{"compound": "the reaction MoBr4(g) + 4 SiH(CH3)3(g) → Mo(s) + 4 SiBr(CH3)3(g) + 2 H2(g)", "method": "optB88-vdW//rev-vdW-DF2", "remark": "this method missed its lab check, putting depositions too far uphill", "reaction energy (electronic) [eV]": -2.92, "reaction free energy at 200 °C with each gas at 1 bar [eV]": -3.23, "reaction free energy at 300 °C with each gas at 1 bar [eV]": -3.28, "reaction free energy at 400 °C with each gas at 1 bar [eV]": -3.34}
{"compound": "reaction Ni(PF3)4(g) + Si2Cl6(g) + 3 H2(g) → NiSi2(s) + 4 PF3(g) + 6 HCl(g)", "method": "r2SCAN+rVV10//rev-vdW-DF2", "remark": "this method missed its lab check, putting depositions too far uphill", "reaction energy (electronic) [eV]": 6.13, "reaction free energy at 200 °C with each gas at 1 bar [eV]": 2.17, "reaction free energy at 300 °C with each gas at 1 bar [eV]": 1.40, "reaction free energy at 400 °C with each gas at 1 bar [eV]": 0.65}
{"compound": "reaction Rh(MeCp)(chd)(g) + 24 HCOOH(g) → Rh(s) + 36 CO(g) + 39/2 H2(g) + 12 H2O(g)", "system": "chd: 1,3-cyclohexadiene", "method": "rev-vdW-DF2", "remark": "this method missed its lab check, putting depositions too far uphill", "reaction energy (electronic) [eV]": 38.76, "reaction free energy at 200 °C with each gas at 1 bar [eV]": 3.90, "reaction free energy at 300 °C with each gas at 1 bar [eV]": -2.12, "reaction free energy at 400 °C with each gas at 1 bar [eV]": -8.15}
{"compound": "conversion of one Ru(PF3)5(g) with 15 HCOOH(g) to Ru(s), releasing 15 CO2(g), 5 PH3(g) and 15 HF(g)", "method": "r2SCAN+rVV10//rev-vdW-DF2", "remark": "this method missed its lab check, putting depositions too far uphill", "reaction energy (electronic) [eV]": 11.57, "reaction free energy at 200 °C with each gas at 1 bar [eV]": -2.58, "reaction free energy at 300 °C with each gas at 1 bar [eV]": -5.12, "reaction free energy at 400 °C with each gas at 1 bar [eV]": -7.68}